First-principles data

[HSE06 on r2SCAN geometries] a-InGaZnO₄ cooled at a rate of 3 × 10¹² K/s, O atom (bonded to 1 In and 2 Ga; 2.94 Å from the defect) at an O vacancy (charge 0; the missing O was bonded to 1 In, 1 Ga and 2 Zn; nearest metals Ga at 1.7 Å, Zn at 1.7 Å, In at 2.6 Å, Zn at 2.8 Å and Ga at 3.7 Å) (remark: such values missed their lab check; a learned potential made the glass): ¹⁷O quadrupolar coupling constant C_Q = 5.80 MHz